Computed values

According to one-shot HSE06 on r2SCAN+rVV10 orbitals and geometries, a substrate-free HfO₂ film 6 cation layers thick, cut parallel to the (001) plane of the monoclinic P21/c crystal (with 1 adsorbed H₂O per face in a 26 Å² surface unit cell) (remark: not checked against measurements) has a total energy referenced to the bulk monoclinic (P21/c) crystal and isolated H₂O molecules at T = 0 K of 126.9 meV per cation. According to r2SCAN+rVV10, a substrate-free ZrO₂ film 6 cation layers thick, cut parallel to the (010) plane of the monoclinic P21/c crystal (with 2 adsorbed H₂O per face in a 27 Å² surface unit cell) (remark: not checked against measurements) has a total energy referenced to the bulk monoclinic (P21/c) crystal and isolated H₂O molecules at T = 0 K of -39.3 meV per cation. At the LDA on r2SCAN+rVV10 geometries level, a free-standing (-111) film of 5 cation layers cut from monoclinic (P21/c) Hf0.5Zr0.5O2 (Hf and Zr in alternate planes, with 1 H2O taken up on each face per 44 Å² cell) (remark: not checked against measurements) shows a total energy referenced to the bulk monoclinic (P21/c) crystal and isolated H₂O molecules at T = 0 K of 186.4 meV per cation.